With rev-vdW-DF2, we obtain for the Mo2N(001) slab (β phase, Mo/N termination) with Mo(NH)(OH) adsorbed (remark: this method missed its lab check) a formation energy (against Mo(s), NH3(g), H2O(g) and H2(g)) of -1.28 eV.

With r2SCAN, we obtain for the S_N–N_i complex in alpha-gallium nitride (charge state 0) a Bader charge of N (one atom 1.6 Å from the defect's centre) of -1.58 e, a Bader charge of Ga (one atom 2.1 Å from the defect's centre) of 1.56 e, a Bader charge of Ga (one atom 2.2 Å from the defect's centre) of 1.53 e, a Bader charge of N (one atom 2.7 Å from the defect's centre) of -1.60 e, a Bader charge of Ga (mean over 2 atoms 2.7 Å from the defect's centre) of 1.63 e and a Bader charge of N (mean over 2 atoms 3.0 Å from the defect's centre) of -1.60 e.

With RPBE, we obtain for B at the Σ9 (114)[1-10] symmetric tilt grain boundary in bcc W (one solute atom per 0.85 nm²) (remark: the same calculation in r2SCAN missed its lab check) a segregation energy from an interstitial site in bulk W (negative if bound) (most stable site) of -3.87 eV.

With r2SCAN, we obtain for a Ga atom (bonded to 4 O; 3.09 Å from the defect) at an O vacancy (charge +2; the missing O was bonded to 2 In and 2 Zn; nearest metals Zn at 2.2 Å, Zn at 2.7 Å, In at 2.9 Å, Ga at 3.1 Å and Ga at 3.1 Å) in amorphous In-Ga-Zn oxide (In:Ga:Zn = 3:1:1) (remark: such values missed their lab check; a learned potential made the glass) a quadrupole coupling C_Q of ⁷¹Ga of 7.3 MHz and a field-gradient asymmetry η of 0.43.

With r2SCAN-D4//ωB97X-D3(BJ), we obtain for the gas-phase dissociation AlMePh → AlPh + CH3 (remark: not checked against measurements) a bond dissociation energy at 0 K of 2.02 eV.

With r2SCAN, we obtain for a Ga atom (bonded to 5 O; 3.40 Å from the defect) at an O vacancy (charge +2; the missing O was bonded to 2 In and 1 Zn; nearest metals In at 2.2 Å, In at 2.5 Å, Zn at 2.7 Å, Ga at 3.4 Å and Ga at 3.5 Å) in non-crystalline In–Ga–Zn oxide with [In]:[Ga]:[Zn] = 1:3:2 (remark: not checked against measurements; a learned potential made the glass; includes a lasting rearrangement of the glass; without the cell's charged background, about 0.2 eV higher per unit of positive charge; with the core hole its sign may differ) an initial-state Ga 1s binding-energy shift (relative to its element's mean in the defect-free film) of 0.30 eV and an initial-state Ga 1s binding-energy shift (relative to the same atom without the defect) of 0.38 eV.

Calculations on interstitial F at the metastable form of the coincidence interface of Si-terminated NiSi2(111) with O-terminated α-quartz SiO2(0001) (A = 0.88 nm² per solute, coincidence lattice of 7:4 surface meshes, azimuthal rotation 19.1°, SiO2 strained by 2.4% and 2.4%) with PBEsol (remark: not checked against measurements; an idealized interface, with no sites tried inside the SiO2; the partner has distorted; the clean interface may be only metastable) yield a segregation energy from an interstitial site in bulk NiSi2 (negative if bound) (most stable site) of -3.44 eV.

Calculations on the gas-phase reaction MgCl(NCO) → MgCl + NCO with a collision-limit estimate on ωB97M(2)//PBE0-D3(BJ) (remark: not checked against measurements) yield a log10 of an upper bound on the high-pressure rate constant in s⁻¹ (200 °C) of -31.4, a log10 of an upper bound on the high-pressure rate constant in s⁻¹ (300 °C) of -22.8 and a log10 of an upper bound on the high-pressure rate constant in s⁻¹ (400 °C) of -16.7.

With rev-vdW-DF2, we obtain for the reaction cyclo[C(CHC)CHCHCHCH]* → CHCHCHC(CH)CHC* on Ru(0001) precovered with 2.0 CN per nm² (surface cell area 1.02 nm²) (remark: this method missed its lab check on clean surfaces' barriers) an activation barrier from the adsorbed reactant of 0.99 eV, a reverse activation barrier from the adsorbed product of 0.51 eV and an energy of the transition state less that on the clean surface, both relative to the gas of 0.01 eV.

Calculations on the (001) surface of anatase (I41/amd) TiO2 (with water at a chemical potential of -1.5 eV from a free molecule's energy at 0 K, lowest termination found) with r2SCAN+rVV10 (remark: not checked against measurements) yield a surface energy of 1.36 J/m² and a water coverage of 0 H2O per nm².

With r2SCAN, we obtain for an O atom (bonded to 2 In, 1 Ga and 1 Zn; 4.00 Å from the defect) at interstitial H (charge -1; as H on metal; nearest metals Ga at 1.8 Å, In at 2.0 Å, Zn at 2.4 Å, In at 2.5 Å and Ga at 2.8 Å) in amorphous In-Ga-Zn oxide (In:Ga:Zn = 3:2:1) (remark: such values missed their lab check; a learned potential made the glass; usually not the lowest form at this charge; includes a lasting rearrangement of the glass) a quadrupole coupling C_Q of ¹⁷O of 1.96 MHz and a field-gradient asymmetry η of 0.85.

Calculations on an ordered monolayer of the thiol C8H18S (R-SH → RS* + H*, R = octyl, H* on a surface anion) on unmodified ZrO2(-111) in the monoclinic phase (4.51 molecules/nm², 2 per cell) with r2SCAN+rVV10 on rev-vdW-DF2 geometries (remark: not checked against measurements; protons moved, so the layer isn't quite the equation's product) yield a reaction energy per molecule (from the uncoated surface and the gas, negative if favourable) of -1.81 eV.